First-principles data

CHCHCHCHCH* formation from adsorbed cyclopentadienyl on Ru(0001) by non-spin-polarized r2SCAN+rVV10//rev-vdW-DF2 in VASP (remark: the same calculation in rev-vdW-DF2 missed its lab check; these minima needn't be the lowest) => E$_a$,fwd (from the adjacent pre-TS minimum) 0.931 eV, reverse barrier from the local minimum just after the transition state 0.960 eV
Ni$_2$Al$_3$ (P$\bar{3}$m1, no. 164), bound O–vacancy pair, with the vacancy on the Ni site, by PBEsol on rescaled r2SCAN geometries (remark: not checked against measurements) => base-10 logarithm of the number of vacancies per host atom needed to bind half of the oxygen atoms at 100 °C -13.3, base-10 logarithm of the number of vacancies per host atom needed to bind half of the oxygen atoms at 400 °C -7.5, base-10 logarithm of the number of vacancies per host atom needed to bind half of the oxygen atoms at 800 °C -4.7